First-principles data

| formula | space group | method | spin moment at the Ir site [μ_B] |
|---|---|---|---|
| ZrIr | #221 | r²SCAN+rVV10 | 0.00 |